Simulation summary

TiSnS3Se (P3m1) by LDA → E_f -1.01 eV/atom
AlBAs2 (P-3m1) by r²SCAN (remark: doubtful: it includes the strain energy of another functional's geometry) → E_f 0.15 eV/atom
laitakarite (Bi4Se3) by SevenNet-l3i5 (machine-learned potential) (remark: doubtful: it includes the strain energy of another functional's geometry) → E_f -0.27 eV/atom
fluorite MgF2 (Fm-3m) by RPBE → E_f -3.22 eV/atom [experimental value: MgF2 (P42/mnm): formation enthalpy -263.8 kcal/mol (298 K)]
orthorhombic Ba2SnTiO6 (No. 38) by GGA-PBE → E_f -2.64 eV/atom
monoclinic TaNbO5 (No. 6) by SevenNet-0 (machine-learned potential) → E_f -2.72 eV/atom
monoclinic TiIrCo2Si4 (No. 6) by GGA-PBEsol → E_f -0.51 eV/atom
tetragonal ordered Si1.5Ge0.5C (No. 119) by GGA-PBEsol → E_f 0.15 eV/atom
hexagonal PbHfSi3O9 (No. 188) by BLYP → E_f -2.79 eV/atom
cubic Mg2Ge by PET-OMAD-S (machine-learned potential) → E_f -0.29 eV/atom [experimental value: formation enthalpy -115 kJ/mol]
orthorhombic RuCoPtSi6 (No. 44) by LAK (remark: doubtful: it includes the strain energy of another functional's geometry) → E_f -0.25 eV/atom
hexagonal RePBr (No. 187) by optB88-vdW (remark: doubtful: it includes the strain energy of another functional's geometry) → E_f 0.22 eV/atom
tetragonal Ho2Fe3Sb4 (No. 139) by GGA-PBE → E_f -0.31 eV/atom
AsPS3 (C2/m) by PET-OMAD-S+D3(BJ) (machine-learned potential) → E_f -0.22 eV/atom
orthorhombic TaWMo2As4 (No. 25) by GGA-PBEsol (remark: doubtful: it includes the strain energy of another functional's geometry) → E_f -0.25 eV/atom
orthorhombic InI (No. 63) by SCAN → E_f -0.64 eV/atom [experimental value: formation enthalpy -116 kJ/mol (298 K)]
HfSiCSn (R3m) by rev-vdW-DF2 → E_f 0.25 eV/atom
orthorhombic ZrSi3O8 (No. 21) by GGA-PBE (remark: doubtful: it includes the strain energy of another functional's geometry) → E_f -2.56 eV/atom
PbSrHf2O6 (Fm-3m) by GGA-PBEsol → E_f -3.14 eV/atom
trigonal W2AlN3 (No. 156) by rVV10+SOC (remark: doubtful: it includes the strain energy of another functional's geometry) → E_f -0.50 eV/atom
tetragonal LaIrGe3 (No. 107) by GGA-PBE → E_f -0.73 eV/atom
tetragonal ordered ZnSe0.5Te0.5 (No. 115) by PET-OMat-S (machine-learned potential) → E_f -0.57 eV/atom
monoclinic HgSiO3 (No. 12) by GGA-PBEsol (remark: doubtful: it includes the strain energy of another functional's geometry) → E_f -1.67 eV/atom
cubic PbSrHfNbO6 (No. 216) by WC → E_f -2.82 eV/atom
orthorhombic PdCo3GeSi (No. 51) by MACE-MPA-0 (machine-learned potential) → E_f -0.24 eV/atom
rhombohedral GePtF6 (No. 166) by SevenNet-0 (machine-learned potential) → E_f -1.42 eV/atom
orthorhombic TaTi3Si2Ge2 (No. 47) by r²SCAN+rVV10 (remark: doubtful: it includes the strain energy of another functional's geometry) → E_f -0.42 eV/atom
rhombohedral MnFe2PtNi12 (No. 166) by PET-OMat-S (machine-learned potential) → E_f -0.08 eV/atom
monoclinic Al2TaNbO8 (No. 8) by GGA-PBEsol (remark: doubtful: it includes the strain energy of another functional's geometry) → E_f -2.95 eV/atom
TaAs (Fm-3m) by GGA-PBE → E_f 0.03 eV/atom
orthorhombic SnReS2Te2 (No. 31) by LDA (remark: doubtful: it includes the strain energy of another functional's geometry) → E_f -0.17 eV/atom
trigonal Ru3SiGe4 (No. 156) by GGA-PBE (remark: doubtful: it includes the strain energy of another functional's geometry) → E_f 0.09 eV/atom